Computed values

r2SCAN run on ZrBe₄C₃ (R3̄m, #166), spin-orbit: if heavy finished: resistivity at 300 K of a square wire 8 nm wide in r2SCAN, with any correction for spin-orbit coupling = 88.3 μΩ cm
Boltzmann equation in PET-MAD, on a structure that the potential relaxed and DFT didn't run on chalcopyrite BeGeN₂, temperature: 300 finished: share of the lattice thermal conductivity that is tunnelling between modes at 300 K by the Boltzmann equation in a learned potential = 0.32 %, share of the heat-carrying phonons' scattering that is by four-phonon collisions at 300 K by the Boltzmann equation in a learned potential = 1.2 %, free path beyond which half of the heat is carried at 300 K by the Boltzmann equation in a learned potential = 250.2 nm, lattice thermal conductivity along a at 300 K by the Boltzmann equation in a learned potential = 75.91 W/(m K), lattice thermal conductivity along b at 300 K by the Boltzmann equation in a learned potential = 75.91 W/(m K), lattice thermal conductivity along c at 300 K by the Boltzmann equation in a learned potential = 84.33 W/(m K)
anisotropic Eliashberg theory in r2SCAN run on ScTi4N5 (C2/m) finished: superconducting temperature by anisotropic Eliashberg theory in r2SCAN, with any correction for spin-orbit coupling = 6.3 K
r2SCAN run on CsW3Br3Cl4 (R3) finished: bulk modulus = 7 GPa